Calculated properties

[DFT-r2SCAN] sodium aluminium diphosphate [P2_1/c]: bulk modulus K = 98 GPa
[r²SCAN+rVV10] PrTe2Se [Cmcm]: bulk modulus K = 48 GPa
[DFT-r2SCAN] Y3Mg3PtCuAg [P-6]: bulk modulus K = 68 GPa
[DFT-r2SCAN] LaSc2Ag2 [P4/mbm]: bulk modulus K = 65 GPa
[DFT-r2SCAN] Ca3RuGa3Ge2 [P-62m]: bulk modulus K = 71 GPa
[DFT-r2SCAN] Hf2GeC [P63/mmc]: bulk modulus K = 165 GPa
[r²SCAN+rVV10] RbBaTaS4 [Pnma]: bulk modulus K = 30 GPa
[r²SCAN+rVV10] BaRhAgSb2 [P4/nmm]: bulk modulus K = 78 GPa
[DFT-r2SCAN] La3ON2 [P-3m1]: bulk modulus K = 130 GPa
[r²SCAN+rVV10] C8H12CdN10O2 [Cc]: bulk modulus K = 18 GPa
[DFT-r2SCAN] ZrInSn [Cmcm]: bulk modulus K = 90 GPa
[DFT-r2SCAN] Hf3ZrN3 [I-43m]: bulk modulus K = 222 GPa
[DFT-r2SCAN] Sr2P2TeO9 [P-1]: bulk modulus K = 59 GPa
[DFT-r2SCAN] BaPd2SbAs [I4/mmm]: bulk modulus K = 78 GPa
[r²SCAN+rVV10] C4H7N8NaO3 [P-1]: bulk modulus K = 27 GPa
[DFT-r2SCAN] La3Rh8Au [R-3m]: bulk modulus K = 150 GPa